- Hg₃Zn₃S₄Se₂ (No. 156), uniaxially strained by +0.75% along [11-20]: HSE06 theoretical smallest direct gap 0.711 eV, energy relative to the unstrained cell 0.218 meV/atom, uniaxial stress, positive in tension 0.447 GPa
- Ag₂ZnSiO₄ (No. 7), +1.6% equibiaxial strain in (001), other strain components zero: HSE06 theoretical smallest direct gap 2.282 eV
- C₂₈H₂₀N₂O₂S₂ (No. 14), under an applied pressure of 0.5 GPa: DD-r2SCANH theoretical smallest direct gap 2.733 eV
- CO₁₄ (No. 166): rVV10 (remark: doubtful: two programs disagree under rVV10) theoretical smallest direct gap 3.480 eV
- Ge₂O₃H₂ (No. 148): GLLB-SC theoretical smallest direct gap 8.268 eV
- zinc-blende Si₀.₅Ge₀.₅, uniaxial strain ∥ [001]: +2%, transverse dimensions constant: HSE06 theoretical smallest direct gap 2.278 eV, hole mass (harmonic mean over directions) 0.162 m_e, energy relative to the unstrained cell 4.297 meV/atom, uniaxial stress, positive in tension 2.966 GPa
- CS₁₄ (No. 166), under an applied pressure of 2 GPa: RS-DDH theoretical smallest direct gap 3.931 eV
- Te₂As₂Se (No. 166): HSE06+D3(BJ) theoretical smallest direct gap 0.847 eV
- brownmillerite Sr₂In₂O₅ (No. 46): B1WC theoretical smallest direct gap 2.178 eV
- wurtzstannite Cu₂CdGeS₄, uniaxially strained by +0.8% along [001]: sX-LDA theoretical smallest direct gap 1.796 eV; vs observed: unstrained Cu2CdGeS4 (orthorhombic, Pmn21): band gap 2.05 eV
- HfSnPtSe₆ (No. 156), lattice fixed to that of TiSnPtSe₆: HSE06+D3(BJ) theoretical smallest direct gap 1.671 eV
- C₂₈H₂₆N₄S₄ (No. 2), under an applied pressure of 4.5 GPa: HSE06+D3(BJ) (remark: doubtful: the cell isn't fully relaxed) theoretical smallest direct gap 1.178 eV
- CO (No. 62), under an applied pressure of 2 GPa: r2SCAN+D3(BJ) theoretical smallest direct gap 5.285 eV
- CsGaCl₃ (No. 225): PBEsol theoretical smallest direct gap 1.918 eV
- Cu2SrSnSe4 (I-42m): HSE06 theoretical smallest direct gap 1.462 eV
- SiCl4 (C2/c): DD-r2SCANH theoretical smallest direct gap 9.739 eV, median energy of the optical transitions 14.61 eV
- AlGa3P2As2 (Cm), at 1 GPa: r2SCAN theoretical smallest direct gap 1.780 eV
- Pb₃CdS₄ (No. 38): r2SCAN+rVV10 theoretical smallest direct gap 1.169 eV
- Sr₃V₂O₈ (No. 166): B1WC theoretical smallest direct gap 5.385 eV; vs observed: optical gap 3.85 eV (rhombohedral, fundamental absorption boundary, optical absorption)
- K₂ZnGeSe₄ (No. 125), lattice fixed to that of Rb₂ZnGeSe₄: HSE06 theoretical smallest direct gap 2.454 eV
- InAl2BN4 (P2/m): HSE06 theoretical smallest direct gap 2.605 eV
- RbLiAg2Se2 (C2/m): HSE06 theoretical smallest direct gap 3.162 eV, hole mass (harmonic mean over directions) 0.775 m_e
- Ba₂YBiO₂Te₃ (No. 8), lattice fixed to that of Ba₂ScBiO₂Te₃: HSE06 theoretical smallest direct gap 2.708 eV
- Y₂ScAlN₄ (No. 12): LDA (VWN) theoretical smallest direct gap 1.143 eV